Eu6TeO12 in R-3 by r2SCAN => theoretical density 7.48 g/cc, formation energy with respect to competing phases -61 meV/atom, cohesive energy Ec 5.44 eV/atom